Simulation summary

According to r2SCAN+rVV10 shifted to the HSE06 gap, AgInSn2Br6 (space group R3) has a no(589 nm) of 2.56 and a refractive index nc at 589 nm of 2.62.

At the r2SCAN+U shifted to the HSE06 gap level, Cs2RbUCl6 (space group Pmmn) shows a refractive index na at 589 nm of 1.65, a RI at 589 nm (along b) of 1.64 and a refractive index nc at 589 nm of 1.64.

At the r2SCAN shifted to the HSE06 gap level, Pu(SeO3)2 (space group P21/c) shows a refractive index approximately perpendicular to (001) at a wavelength of 589 nm of 2.05, a 589 nm refractive index along an indicatrix axis inclined at 3° to a of 2.15 and a RI at 589 nm (along b) of 2.15.

At the r2SCAN shifted to the HSE06 gap level, MgCuAs (space group Pnma) shows a refractive index na at 589 nm of 4.83, a RI at 589 nm (along b) of 4.31 and a refractive index nc at 589 nm of 5.02.

At the r2SCAN shifted to the HSE06 gap level, Ba3Lu2O5S (space group P4/mmm) shows a no(589 nm) of 2.09 and a refractive index nc at 589 nm of 2.13.

According to r2SCAN shifted to the HSE06 gap, BaMnPoO6 (space group P312) has a no(589 nm) of 2.27 and a refractive index nc at 589 nm of 2.06.

At the r2SCAN shifted to the HSE06 gap level, La2Pt2O5 (space group P42/m) shows a no(589 nm) of 2.57 and a refractive index nc at 589 nm of 2.71.

According to r2SCAN shifted to the HSE06 gap, Sc4Zr3O12 (space group P1) has a 589 nm refractive index along an indicatrix axis inclined at 59° to a of 2.07, a n (λ = 589 nm, E at 35° to c) of 2.10 and a 589 nm refractive index along an indicatrix axis inclined at 32° to a of 2.11.

At the r2SCAN shifted to the HSE06 gap level, Ag5Hg4P8Cl5 (space group C2/m) shows a refractive index along c* at a wavelength of 589 nm of 2.70, a refractive index na at 589 nm of 2.99 and a RI at 589 nm (along b) of 3.06.

According to r2SCAN+rVV10 shifted to the HSE06 gap, CsLa2AgSe4 (space group Cmcm) has a refractive index na at 589 nm of 2.67, a RI at 589 nm (along b) of 2.59 and a refractive index nc at 589 nm of 2.68.

According to r2SCAN+U shifted to the HSE06 gap, NaCrVCl6 (space group P-31c) has a no(589 nm) of 2.91 and a refractive index nc at 589 nm of 1.75.

At the r2SCAN shifted to the HSE06 gap level, CaGa2SiO6 (space group C2/c) shows a n(589 nm) for E ⊥ bc of 1.69, a RI at 589 nm (along b) of 1.70 and a refractive index nc at 589 nm of 1.76.

According to r2SCAN shifted to the HSE06 gap, Na4ZnP6O18·6H2O (space group P-1) has a refractive index at 589 nm for light polarized at 36° to b of 1.49, a refractive index approximately perpendicular to (001) at a wavelength of 589 nm of 1.50 and a 589 nm refractive index along an indicatrix axis inclined at 20° to a of 1.52.

At the r2SCAN shifted to the HSE06 gap level, Pb2CuNpO8 (space group C2/m) shows a 589 nm refractive index along an indicatrix axis inclined at 3° to a of 2.41, a refractive index along c* at a wavelength of 589 nm of 2.65 and a RI at 589 nm (along b) of 3.91.

At the r2SCAN+rVV10 shifted to the HSE06 gap level, KSnS4 (space group P21/c) shows a n (λ = 589 nm, E at 20° to c) of 2.32, a 589 nm refractive index along an indicatrix axis inclined at 41° to a of 2.45 and a RI at 589 nm (along b) of 2.56.

According to r2SCAN shifted to the HSE06 gap, K2PtNp3O12 (space group R-3m) has a no(589 nm) of 2.29 and a refractive index nc at 589 nm of 2.39.